The (100) surface of MgYSn2 (I4/mmm) (6.8 Å film) was studied in DFT (PBEsol), where its work function equals 3.58 eV.